DFT results

WCr intermetallic, slab model of the (001) surface, about 12 Å thick, with Ta for the outermost W
functional: MS-PBEl
average DOS within approximately ±0.2 eV of the Fermi level: 1.104 states/eV per atom

trigonal MoCoNi intermetallic (No. 156), (11-20) surface plane, 6.5 Å film
functional: TM
average DOS within approximately ±0.2 eV of the Fermi level: 1.233 states/eV per atom
spin polarization near the Fermi level: -24.37 %
largest local spin magnetic moment μ_spin: 1.484 μ_B

monoclinic Cr2Rh3Pt4 intermetallic (No. 12), (001) surface plane, 15.3 Å film
functional: LDA
remark: not the ground state
average DOS within approximately ±0.2 eV of the Fermi level: 1.531 states/eV per atom
spin polarization near the Fermi level: 20.60 %
largest local spin magnetic moment μ_spin: 2.458 μ_B

trigonal NO2Zr8 (No. 164), (10-10) surface plane, 5.8 Å film
functional: HSE06
average DOS within approximately ±0.2 eV of the Fermi level: 0.790 states/eV per atom

rhombohedral Mg4Pt2Ag intermetallic (No. 166), (0001) surface plane, 14.2 Å film
functional: LDA
average DOS within approximately ±0.2 eV of the Fermi level: 0.342 states/eV per atom

Zr2MnCu (P4/mmm), (110) surface, 6.8 Å film
functional: r2SCAN
average DOS within approximately ±0.2 eV of the Fermi level: 0.827 states/eV per atom

cubic Pd2P (palladium phosphide) (No. 225), (111) surface plane, 19.6 Å film
functional: BEEF-vdW
average DOS within approximately ±0.2 eV of the Fermi level: 0.657 states/eV per atom

WTi2VC4 (R3m), (11-20) surface, 4.5 Å film
functional: HSE06
average DOS within approximately ±0.2 eV of the Fermi level: 0.317 states/eV per atom